{"compound": "Sr2Cu6Sn", "space_group": "C2/m", "method": "PET-OMat-S (machine-learned potential)", "compression modulus [GPa]": 60}
{"compound": "IrTaTi₂", "space_group": "#123", "method": "PET-MAD-S 1.6 (machine-learned potential)", "compression modulus [GPa]": 162}
{"compound": "MgZn8", "space_group": "I4/mmm", "method": "PET-OMAD-S (machine-learned potential)", "compression modulus [GPa]": 85}
{"compound": "WVO₅", "space_group": "#8", "method": "PET-OMat-S (machine-learned potential)", "compression modulus [GPa]": 148}
{"compound": "CaPdPO6", "space_group": "P312", "system": "on the lattice of BaPdPO6", "method": "DFT-PBEsol", "compression modulus [GPa]": 55}
{"compound": "Au₆Co", "space_group": "#166", "method": "PET-OMat-S (machine-learned potential)", "compression modulus [GPa]": 133}
{"compound": "C₁₂H₁₀Br₂CdN₂O₄", "space_group": "#2", "method": "MACE-MPA-0+D3(BJ) (machine-learned potential)", "remark": "doubtful: it relaxed to a cell whose proportions differ from the given one's by over 8%", "compression modulus [GPa]": 20}
{"compound": "YScNb2Si2", "space_group": "Ima2", "method": "SevenNet-0 (machine-learned potential)", "compression modulus [GPa]": 109}